First-principles data

| compound | symmetry | theory | result | observed |
|---|---|---|---|---|
| cubic MgZr2Tl | Fm-3m | r2SCAN meta-GGA | ρ 7.72 g/cm³; energy relative to competing phases 162 meV/atom; atomisation energy per atom 3.79 eV/atom; N(E_F) 0.92 per eV per atom | - |
| TiCuH | P4/mmm | r2SCAN meta-GGA | ρ 6.26 g/cm³; energy relative to competing phases 127 meV/atom; atomisation energy per atom 3.85 eV/atom; N(E_F) 0.54 per eV per atom | - |
| orthorhombic YCoO3 | - | r2SCAN+U | ρ 6.35 g/cm³ | - |
| K2LiAlCl6 | Fm-3m | r2SCAN+rVV10 | ρ 2.39 g/cm³; energy relative to competing phases 19 meV/atom; atomisation energy per atom 3.62 eV/atom | - |
| trigonal Ti2PoO6 | P-31m | r2SCAN+rVV10 | ρ 6.27 g/cm³; energy relative to competing phases 3 meV/atom; atomisation energy per atom 5.90 eV/atom | - |
| tetragonal NaGa2Al2 | I4/mmm | DFT-LDA | ρ 3.84 g/cm³; N(E_F) 0.19 per eV per atom | - |
| tetragonal Lu2MgOs | P4/mmm | DFT (PBEsol) | ρ 10.66 g/cm³; N(E_F) 0.43 per eV per atom | - |
| 12R-PbI2 | R-3m | rev-vdW-DF2 | ρ 6.00 g/cm³; energy relative to competing phases -634 meV/atom | PbI2 (hexagonal, layered, P-3m1): density 6.2 g/cm³ |
| rhombohedral KNa2Cu3Sb2 | R-3m | r2SCAN+rVV10 | ρ 4.62 g/cm³; energy relative to competing phases 57 meV/atom; atomisation energy per atom 2.93 eV/atom | - |
| tetragonal LaZnAl3 | I4mm | r2SCAN meta-GGA | ρ 4.66 g/cm³; energy relative to competing phases -16 meV/atom; atomisation energy per atom 3.71 eV/atom; N(E_F) 0.27 per eV per atom | - |
| tetragonal Ag2SiP2 | I-42d | r2SCAN+rVV10 | ρ 5.61 g/cm³; energy relative to competing phases -8 meV/atom; atomisation energy per atom 3.76 eV/atom | - |
| monoclinic Pb2WO5 | C2/m | r2SCAN meta-GGA | ρ 7.98 g/cm³; energy relative to competing phases 5 meV/atom; atomisation energy per atom 5.35 eV/atom | - |